Calculated properties

r2SCAN+rVV10 predicts that SrLuCuS₃ in Cmcm has a density of 5.64 g/cm³, an energy above competing phases of -51 meV/atom and a cohesive energy of 5.26 eV/atom.